First-principles data

TaW<sub>2</sub>ZrSe<sub>5</sub>S<sub>3</sub> (Pm, #6)
functional: LDA
remark: doubtful: it includes the strain energy of another functional's geometry
excess enthalpy over a mechanical mixture of Pmm2 TaW<sub>2</sub>ZrS<sub>8</sub> and Pmm2 TaW<sub>2</sub>ZrSe<sub>8</sub>: 1.724 meV/atom